Q: What does r2SCAN+D4 give for the (0001) facet of V6MoS14 (P6_3/m, hexagonal)?
A: The E_vac − EF is 6.11 eV.

Task: estimate the r2SCAN result for the (001) facet of Fe8Ga (I4/mmm, tetragonal).
Answer: E_vac − EF 3.90 eV

Q: What does r2SCAN give for the (100) surface of TiVGaGeC (Pnma)?
A: The E_vac − EF is 4.67 eV.

Task: estimate the r2SCAN result for the (101) surface of NbNi4As2 (P42/mnm) (no spin).
Answer: E_vac − EF 4.43 eV

Q: What does r2SCAN+rVV10 give for the (110) facet of Rh2As (Fm-3m, cubic)?
A: The E_vac − EF is 4.80 eV.

Q: What does r2SCAN give for the (20-1) facet of Ir2Si (P2/m, monoclinic)?
A: The E_vac − EF is 5.21 eV.

Q: What does r2SCAN give for the (001) facet of Ti8CN2 (C2/m, monoclinic)?
A: The E_vac − EF is 4.22 eV.

Task: estimate the r2SCAN result for the (001) surface of Mg2Zr3N5 (C2/m).
Answer: E_vac − EF 2.48 eV

Task: estimate the r2SCAN result for the (011) surface of Sc2Hf3Ge4 (Pnma).
Answer: E_vac − EF 4.07 eV

Q: What does r2SCAN give for the (310) facet of TiO (titanium(II) oxide) (Pm-3m, cubic)?
A: The E_vac − EF is 3.07 eV.
Experiment gives TiO (phase not stated) a work function of 4.7 eV (photoemission spectroscopy).

Q: What does r2SCAN give for the (231) facet of Ni4Rh (I4/m, tetragonal)?
A: The E_vac − EF is 4.62 eV.

Q: What does PBEsol give for the (111) facet of YPd2Si (Pnma, orthorhombic)?
A: The E_vac − EF is 3.82 eV.

Task: estimate the r2SCAN result for the (100) surface of PrNi2As2 (P4/nmm) (no spin).
Answer: E_vac − EF 4.01 eV

Task: estimate the r2SCAN result for the (110) surface of Ta5WCrC5 (P4/nmm).
Answer: E_vac − EF 3.99 eV

Task: estimate the r2SCAN result for the (110) surface of FeOs (Pm-3m).
Answer: E_vac − EF 4.90 eV

Q: What does r2SCAN give for the (30-31) surface of YFe3Si2 (P6/mmm)?
A: The E_vac − EF is 3.74 eV.